formula & theory & remark & lg(k∞/s⁻¹) at T = 200 °C & lg(k∞/s⁻¹) at T = 300 °C & lg(k∞/s⁻¹) at T = 400 °C \\
\hline
gas-phase reaction V(OEt)4 → VH(OEt)3 + MeCHO & transition-state theory on ωB97M-V//PBE0-D3(BJ) & not checked against measurements & -8.6 & -4.8 & -2.0 \\
gas-phase reaction Te(NiPr2)2 → Te(NHiPr)(NiPr2) + propene & transition-state theory on ωB97M-V//PBE0-D3(BJ) & not checked against measurements & -16.8 & -11.6 & -7.8 \\
gas-phase reaction Pb(OiPr)4 → Pb(OH)(OiPr)3 + propene & transition-state theory on r2SCAN-D4//ωB97M-V & not checked against measurements & -10.5 & -6.2 & -3.1 \\
gas-phase reaction ZnH(SH) → Zn + H2S & transition-state theory on CCSD(T)//PBE0-D3(BJ) & not checked against measurements & -16.0 & -10.8 & -7.1 \\
the gas-phase reaction Ga(nPr)3 → GaH(nPr)2 + propene & transition-state theory on PBE0-D3(BJ) & not checked against measurements & -1.3 & 1.4 & 3.2 \\
gas-phase reaction AlH2(OiPr) → AlH + iPrOH & transition-state theory on ωB97M(2)//PBE0-D3(BJ) & not checked against measurements & -19.7 & -13.9 & -9.8 \\
gas-phase reaction Cd(NEt2)2 → CdH(NEt2) + EtN=CHMe & transition-state theory on ωB97M(2)//PBE0-D3(BJ) & not checked against measurements & -6.7 & -3.2 & -0.7 \\
the gas-phase reaction Ta(NtBu)(NEtMe)3 → Ta(NtBu)H(NEtMe)2 + MeN=CHMe & transition-state theory on PBE0-D3(BJ) & not checked against measurements & -7.7 & -4.0 & -1.4 \\
gas-phase reaction P(nPr)3 → PH(nPr)2 + propene & transition-state theory on ωB97M-V//PBE0-D3(BJ) & not checked against measurements & -20.3 & -14.3 & -10.1 \\
gas-phase reaction BMe2(OEt) → BMe2(OH) + C2H4 & transition-state theory on r2SCAN-D4//PBE0-D3(BJ) & not checked against measurements & -13.7 & -8.9 & -5.5 \\
gas-phase reaction TiCl3(OEt) → TiHCl3 + MeCHO & transition-state theory on PBE0-D3(BJ) & not checked against measurements; the saddle lies below the separated products & -12.7 & -8.1 & -4.8 \\
gas-phase reaction La(OEt)3 → La(OH)(OEt)2 + C2H4 & transition-state theory on r2SCAN-D4//PBE0-D3(BJ) & not checked against measurements & -15.8 & -10.6 & -7.0 \\
gas-phase reaction TeH(OEt) → TeH2 + MeCHO & transition-state theory on r2SCAN-D4//PBE0-D3(BJ) & not checked against measurements & -12.1 & -7.6 & -4.5 \\
gas-phase reaction GaMe2(NHiPr) → GaHMe2 + HN=CMe2 & transition-state theory on CCSD(T)//PBE0-D3(BJ) & not checked against measurements & -3.0 & -0.2 & 1.9 \\
gas-phase reaction AlCl2(OMe) → AlHCl2 + HCHO & transition-state theory on ωB97M(2)//PBE0-D3(BJ) & not checked against measurements; the saddle lies below the separated products & -7.5 & -3.9 & -1.3 \\
the gas-phase reaction InMe2(NHtBu) → InMe2(NH2) + Me2C=CH2 & transition-state theory on ωB97M-V//PBE0-D3(BJ) & not checked against measurements & -16.5 & -11.3 & -7.6 \\